DFT results

Within ωB97M(2) with measured sublimation enthalpies, the reaction Ir(C2H4)2Cp(g) + 41/4 O2(g) → Ir(s) + 9 CO2(g) + 4 H2(g) + 5/2 H2O(g) (remark: the same calculation in ωB97M-V missed its lab check) is found to have a reaction enthalpy at 298 K of -43.82 eV.
Within r²SCAN + spin-orbit coupling, breithauptite (nickel monoantimonide) (remark: not checked against measurements) is found to have a squared Drude plasma energy (along a) of 41.5 eV² and a squared Drude plasma energy (along c) of 36.5 eV².
Within r2SCAN meta-GGA, an O atom (bonded to 1 In, 1 Ga and 1 Zn; to 1 Ga and 3 Zn without the defect; 1.67 Å from the defect) at interstitial H (charge -1; as a hydroxyl; nearest metals Ga at 2.4 Å, Zn at 2.5 Å, Ga at 2.5 Å, Zn at 2.7 Å and Zn at 2.8 Å) in amorphous phase of InGaZnO4 (3 K/ps quench) (remark: such values missed their lab check; a learned potential made the glass; it may ionize in a larger cell; metals trap two of the electrons, and in HSE06 such forms are almost never as stable as charge +1; includes a lasting rearrangement of the glass) is found to have a quadrupole coupling C_Q of ¹⁷O of 3.76 MHz and a field-gradient asymmetry η of 0.42.
gaseous IrCp(NCMe) (name: (acetonitrile)(cyclopentadienyl)iridium) was studied in binary-encounter-Bethe (BEB) theory on Hartree-Fock orbitals with an ωB97M-V threshold (remark: not checked against measurements; Hartree-Fock's electronic state may differ from DFT's), where its electron-impact ionization rate coefficient (Maxwellian electrons, kT = 2 eV) equals 3.2e-15 m³/s, its electron-impact ionization rate coefficient (Maxwellian electrons, kT = 3 eV) equals 1.3e-14 m³/s, its electron-impact ionization rate coefficient (Maxwellian electrons, kT = 5 eV) equals 5.5e-14 m³/s and its electron-impact ionization rate coefficient (Maxwellian electrons, kT = 10 eV) equals 2.1e-13 m³/s.
gaseous [Cu(OEt)]2 was studied in PBE0-D3(BJ), where its dipole moment equals 4.36 D, its HOMO energy equals -5.69 eV, its calculated HOMO-LUMO gap equals 4.11 eV, its zero-point energy equals 366.0 kJ/mol, its standard entropy at 298 K equals 448 J/(mol K) and its harmonic wavenumber of the strongest infrared band equals 1134 cm-1.
Within rev-vdW-DF2, the reaction Ni(cyclo[CCHCHCHCH])(CH2CHCH2)* → Ni(CH2CHCH2)* + cyclo[CCHCHCHCH]* on Al/Ni-terminated NiAl(110) (remark: this method puts whole depositions too far uphill) is found to have a reaction energy (each species adsorbed separately) of 0.32 eV.
Within rev-vdW-DF2, the band of the Al-N stretch of NH2 bonded to Al (mixed with the motion of the slab's own bonds; the lower in wavenumber of 2 such; 2 modes per cell) at the reacting site before the step N-H* + MoO2Cl2 → N-MoO2Cl* + HCl on NH2/H-terminated AlN(10-10) (one NH2 on each surface Al, one H on each surface N) (in-plane cell area of 0.9 nm²) is found to have a mean length of the stretching bonds of 1.844 Å.
Cl on C's site in C (space group Fd-3m) (charge -2, spin 1/2, about Cs symmetry, nucleus: Cl with 3 C at 1.73 to 2.06 Å, part of the defect, 2.06 Å from the atom with the most spin) was studied in PBEsol on HSE06 geometries (remark: the isotropic part lacks core polarization; in a test radical the isotropic part was over 25% off the all-electron value), where its isotropic ³⁵Cl hyperfine coupling a equals 267 MHz and its axial ³⁵Cl hyperfine coupling b (A∥ = a + 2b) equals 33.6 MHz.